formula  case  theory  remark  mean Cl-Ga ICOHP for added Cl bonded to 1 Ga [eV]  mean Cl-Ga bond order (ICOBI) for added Cl bonded to 1 Ga
Cl adsorbed on clean GaN(10-10), coverage 8.1 nm⁻²  lateral cell area of 0.99 nm²  r2SCAN+rVV10  a rebuilt layer, which a real surface needn't reach; from a provisional projection  -7.15  0.91